First-principles data

bare α-Al2O3(0001), Al atom (bonded to O and 2 C, and to 3 O of the surface) of intact adsorbed AlMe2(OiPr), coverage 0.73 per nm²
functional: r2SCAN ΔSCF on r2SCAN+rVV10 geometries
remark: its lab check passed, but had no case like this; at best metastable, as a reacted form is lower
Al 2p3/2 chemical shift referenced to the substrate's own Al 2p3/2 line: 1.24 eV
Al 2p3/2 initial-state shift vs. the substrate line: 1.27 eV
ΔBE_final(Al 2p3/2) vs. substrate peak: -0.03 eV

gas-phase dissociative electron attachment e⁻ + GaMeF2 → GaF2⁻ + CH3
functional: ωB97M-V//ωB97X-D3(BJ)
remark: not checked against measurements
thermodynamic energy threshold E$_{thr}$ at 0 K: 0.39 eV

formation of 2 H* from H$_{2}$* on Ir(111) carrying 1.2 EtCp groups/nm², 1.61 nm² cell
functional: harmonic transition-state theory on rev-vdW-DF2
remark: this method missed its lab check on clean surfaces' barriers; the saddle is mainly another motion than the bond's breaking
log10 k$_{f}$(200 °C) in s⁻¹: 10.9
log10 k$_{f}$(300 °C) in s⁻¹: 11.1
log10 k$_{f}$(400 °C) in s⁻¹: 11.3
common logarithm of the rate constant of the back reaction in s⁻¹ per site, at 300 °C and unit coverages: 7.7
log₁₀ of the reaction probability per gas-surface collision at 300 °C, without blocking by the layer: -0.9

reaction TeO$_{2}$(OH)$_{2}$(g) + e⁻ → TeO$_{2}$(OH)(g) + OH⁺(g) + 2e⁻
functional: CCSD(T)//ωB97X-D3(BJ)
remark: not checked against measurements
thermodynamic energy threshold E$_{thr}$ at 0 K: 15.93 eV